At the r2SCAN+rVV10 level, a (110) slab of SnPb3Te4 [Pm-3m] (outermost layer a half layer of Pb2Te2, subsurface PbSnTe2) shows an isotropic surface stress f (tensile positive) of 0.0 N/m.
At the r2SCAN+U level, a random alloy of GdV0.5Ti0.5O3 [Pnma] shows an average V–O nearest-neighbor distance of 2.07 Å and an average Ti–O nearest-neighbor distance of 2.00 Å.
At the r²SCAN level, CuYOSe [P4/nmm] shows an E_above_hull of 13 meV atom⁻¹, an atomization energy per atom of 5.53 eV per atom and a mass per unit volume of 6.27 g cm⁻³.
At the HSE06 level, a Se_P center in CdSbP [C2] shows a (0/+1) thermodynamic transition level above the valence band edge of 0.71 eV and a (0/+1) thermodynamic transition level below the conduction band edge of 0.00 eV.